Simulation summary

Task: estimate the r²SCAN+rVV10 result for UGeSe4 (space group No. 10).
Answer: electron affinity of the monolayer 5.56 eV, layer thickness between outermost atomic planes 2.95 Å, single-layer strain on separation from the parent crystal 0.0 %, basal spacing of the crystal 5.97 Å and closest interlayer contact distance 3.74 Å

Task: estimate the r²SCAN with HSE06 band edges result for Si on Ga's site in CuCdGaS3 (space group Cm) (in the growth that favours it most).
Answer: defect formation energy at mid-gap 0.56 eV

Q: What does r²SCAN give for a sulfur divacancy in tungstenite (tungsten(IV) sulfide) (space group No. 194) (remark: v_S–v_S(-2) has its parts in two layers)?
A: The ε(2−/−) − Ev is 1.27 eV.

Task: estimate the PBE0 result for a sulfur atom occupying an oxygen lattice site in low quartz (silicon(IV) oxide) (remark: at or just beyond a band edge in HSE06).
Answer: ε(−/0) − Ev 8.50 eV and Ec − ε(−/0) 0.05 eV

Q: What does r²SCAN give for the random-alloy phase of W2.5Ta2.5Si3 (space group No. 140)?
A: The E_form is -0.40 eV per atom.

Q: What does r²SCAN give for a neutral O vacancy in MgCd2O3 (space group Cmc21) (site 8b at 0.15 0.32 0.9, O-rich)?
A: The formation energy E_f is 3.29 eV.

Q: What does r²SCAN with HSE06 band edges give for a vacancy on the oxygen sublattice in tetragonal lanthanum orthovanadate (space group No. 141) (remark: further charges may be stable)?
A: The ε(0/+) − Ev is 3.55 eV and the Ec − ε(0/+) is 1.03 eV.

Q: What does r²SCAN give for the (11-1) surface plane of ZrGe2O6 (space group No. 15) (terminated by O over Ge)?
A: The offset of occupied surface levels above the VB edge is 0.64 eV and the scalar surface stress ½ Tr f (positive if tensile) is 0.0 N/m.

Task: estimate the HSE06 result for the (010) surface plane of SrB4O7 (strontium tetraborate) (space group No. 31) (terminated by 2 O over 2 B and SrO, from the bulk band edges).
Answer: electron affinity (EA) -1.36 eV

Q: What does r²SCAN with HSE06 band edges give for a lithium atom occupying a zinc lattice site in ZnGa2GeN4 (space group No. 121) (remark: further charges may be stable)?
A: The number of singly occupied orbitals in the 0 charge state is 1 and the number of singly occupied orbitals in the -1 charge state is 0.00.

Q: What does r²SCAN give for the (103) surface plane of ScRh2Si2 (scandium rhodium silicide) (space group No. 139) (terminated by Rh over Si)?
A: The scalar surface stress ½ Tr f (positive if tensile) is 0.6 N/m.

Task: estimate the DD-RSH-CAM result for a native bismuth interstitial in LuBiO3 (lutetium bismuth oxide) (space group No. 62).
Answer: ε(3+/5+) − Ev 0.91 eV, Ec − ε(3+/5+) 3.58 eV, ε(2+/3+) − Ev 1.94 eV, Ec − ε(2+/3+) 2.55 eV, ε(+/2+) − Ev 2.08 eV and Ec − ε(+/2+) 2.41 eV